Computed values

uranium niobium oxide (UNb$_{3}$O$_{10}$) (space group Fddd) by r2SCAN+U => m$_{e}$* 1.20 m0
sodium lanthanum bismuth sulfide (Na$_{4}$La$_{3}$BiS$_{8}$) (space group R-3m) by r2SCAN+rVV10 => m$_{e}$* 0.68 m0
lithium plutonium titanium sulfide (Li$_{3}$Pu$_{2}$TiS$_{6}$) (space group C2/m) by r2SCAN => m$_{e}$* 0.82 m0
actinium manganese tin oxide (AcMn$_{2}$SnO$_{6}$) (space group P1) by r2SCAN+U => m$_{e}$* 6.60 m0
Cu$_{2}$ZnGeSe$_{2}$S$_{2}$ (space group Pmn2$_{1}$) by r2SCAN => m$_{e}$* 0.15 m0
Fr2CdS2 (space group Ibam) by r2SCAN+rVV10 => m$_{e}$* 0.25 m0
NH4Al(CO3)(OH)2 (space group Pnma) by r2SCAN+rVV10 => m$_{e}$* 0.62 m0
copper iron gold oxide (CuFeAu$_{2}$O$_{6}$) (space group C2/c) by r2SCAN+U => m$_{e}$* 3.90 m0
LiGa(BO$_{3}$)(OH)·H$_{2}$O (space group Cc) by r2SCAN+rVV10 => m$_{e}$* 0.56 m0
Al$_{4}$SiO$_{8}$ (space group C2/m) by r2SCAN => m$_{e}$* 0.42 m0
SnSb$_{6}$Te$_{10}$ (space group R-3m) by r2SCAN+rVV10 => m$_{e}$* 0.35 m0
sodium lead lanthanum sulfide (NaPb$_{2}$LaS$_{4}$) (space group I4/mmm) by r2SCAN+rVV10 => m$_{e}$* 0.21 m0
rubidium lanthanum telluride (RbLaTe$_{4}$) (space group P4/nbm) by r2SCAN+rVV10 => m$_{e}$* 0.53 m0
C$_{7}$H$_{16}$B$_{9}$N (space group Cc) by r2SCAN+rVV10 => m$_{e}$* 14.00 m0
Fr$_{3}$Br$_{2}$Cl (space group P-3m1) by r2SCAN+rVV10 => m$_{e}$* 0.35 m0
AgBi2CuO2Se2 (space group P-4m2) by r2SCAN => m$_{e}$* 0.23 m0
MgN2I2 (space group C2/m) by r2SCAN+rVV10 => m$_{e}$* 0.62 m0
rubidium terbium cadmium bromide (RbTbCdBr$_{6}$) (space group P-31c) by r2SCAN+rVV10 => m$_{e}$* 0.93 m0
sodium lithium iron hydride (Na$_{3}$LiFeH$_{6}$) (space group R-3m) by r2SCAN => m$_{e}$* 0.97 m0
potassium copper fluoride (KCuF$_{4}$) (space group P2$_{1}$/c) by r2SCAN => m$_{e}$* 4.00 m0
C$_{13}$H$_{9}$Fe$_{2}$NO$_{6}$S (space group P-1) by r2SCAN+rVV10 => m$_{e}$* 12.00 m0
Ca$_{2}$Ti$_{6}$O$_{11}$N$_{2}$ (space group Cm) by r2SCAN => m$_{e}$* 1.90 m0
cesium phosphide (Cs$_{3}$P$_{7}$) (space group P4$_{1}$) by r2SCAN+rVV10 => m$_{e}$* 1.50 m0
sodium lutetium chromium oxide (NaLuCr$_{2}$O$_{8}$) (space group I-4m2) by r2SCAN => m$_{e}$* 1.30 m0
RbK2YV2O8 (space group P-3m1) by r2SCAN => m$_{e}$* 1.80 m0
Tl$_{5}$PS$_{4}$Br$_{2}$ (space group Amm2) by r2SCAN+rVV10 => m$_{e}$* 0.45 m0
Nb$_{3}$SeI$_{3}$Br$_{4}$ (space group P3m1) by r2SCAN+rVV10 => m$_{e}$* 2.30 m0
lanthanum yttrium sulfide (LaYS$_{3}$) (space group Pnma) by r2SCAN+rVV10 => m$_{e}$* 2.10 m0
yttrium gallium garnet (Y$_{3}$Ga$_{5}$O$_{12}$) by r2SCAN => m$_{e}$* 0.35 m0
Fr3WH7 (space group Fmm2) by r2SCAN => m$_{e}$* 0.88 m0
gamma-BiB$_{3}$O$_{6}$ (space group P2$_{1}$/c) by r2SCAN => m$_{e}$* 2.90 m0
K$_{3}$B$_{5}$O$_{8}$(OH)$_{2}$ (space group Fdd2) by r2SCAN => m$_{e}$* 0.59 m0